DFT results

[HSE06] rutile tin dioxide (space group P42/mnm, #136), point defect Sc(Sn), charge +1, spin 1, about C2v symmetry, nucleus: Sn with 6 O at 2.00 to 2.18 Å, 2.18 Å from the atom with the most spin, mean of 2 alike (remark: the isotropic part lacks core polarization): A(¹¹⁹Sn) principal value (smallest in magnitude) = 57.1 MHz, intermediate-magnitude principal value of the ¹¹⁹Sn hyperfine tensor = 59.0 MHz, A(¹¹⁹Sn) principal value (largest in magnitude) = 65.2 MHz